Calculated properties

Task: estimate the HSE06 result for tetragonal Mn₂Ti₂CSi₂ (I4/mmm, No. 139) (remark: doubtful).
Answer: lowest optical phonon at the zone centre (negative if imaginary) 165.7 cm⁻¹

Q: What does PBEsol give for orthorhombic IrCo₃Ni₂ (Amm2, No. 38)?
A: The lowest optical phonon at the zone centre (negative if imaginary) is 114.8 cm⁻¹.